Simulation summary

Formula & Symmetry & Theory & Result \\
\hline
triclinic C$_7$H$_7$N$_2$NdO$_8$ & P$\bar{1}$, triclinic & r²SCAN+rVV10 shifted to the HSE06 gap & refractive index at long wavelengths 1.71; electronic permittivity 2.93; refractive index at 589 nm 1.74; birefringence at long wavelengths 0.275; birefringence at 589 nm 0.300; Abbe number 33 \\
AlZrSbO6 & P42nm & r²SCAN shifted to the HSE06 gap & refractive index at long wavelengths 1.94; electronic permittivity 3.75; refractive index at 589 nm 1.97; birefringence at long wavelengths 0.104; birefringence at 589 nm 0.109; Abbe number 44 \\
hexagonal DyZn$_3$P$_3$ & P6$_3$/mmc, hexagonal & r²SCAN shifted to the HSE06 gap & refractive index at long wavelengths 3.32; electronic permittivity 11.0; refractive index at 589 nm 4.10; birefringence at long wavelengths 0.038; birefringence at 589 nm 0.037; onset of direct absorption at 1 per μm 2.08 eV \\
BaBiO2I & Cmcm & r²SCAN shifted to the HSE06 gap+SOC & refractive index at long wavelengths 2.11; electronic permittivity 4.45; refractive index at 589 nm 2.19; birefringence at long wavelengths 0.125; birefringence at 589 nm 0.139; Abbe number 20 \\
triclinic C$_{10}$H$_6$Cl$_4$GaNSe$_2$ & P$\bar{1}$, triclinic & r²SCAN+rVV10 shifted to the HSE06 gap & refractive index at long wavelengths 2.12; electronic permittivity 4.50; refractive index at 589 nm 2.49; birefringence at long wavelengths 0.783; birefringence at 589 nm 1.438; onset of direct absorption at 1 per μm 1.84 eV \\
rhombohedral SrBi$_2$SnS$_6$ & R3, rhombohedral & r²SCAN+rVV10 shifted to the HSE06 gap & refractive index at long wavelengths 2.93; electronic permittivity 8.61; refractive index at 589 nm 3.55; birefringence at long wavelengths 0.055; birefringence at 589 nm 0.094; onset of direct absorption at 1 per μm 2.16 eV \\
cubic CuCo$_4$FeSe$_8$ & F$\bar{4}$3m, cubic & r²SCAN shifted to the HSE06 gap & refractive index at long wavelengths 4.49; electronic permittivity 20.2; refractive index at 589 nm 3.93; onset of direct absorption at 1 per μm 1.12 eV; calculated onset above band gap 0.37 eV; onset of direct absorption at 10 per μm 1.13 eV \\
trigonal BaScPuO$_6$ & P$\bar{3}$1c, trigonal & r²SCAN shifted to the HSE06 gap & refractive index at long wavelengths 2.07; electronic permittivity 4.28; refractive index at 589 nm 2.16; birefringence at long wavelengths 0.144; birefringence at 589 nm 0.170; Abbe number 14 \\